| Formula | Method | d$_{min}$(Ta-Ta) [Å] |
|---|---|---|
| Σ57 (774)[1-10] symmetric tilt grain boundary in bcc Ta | DFT-r2SCAN | 2.52 |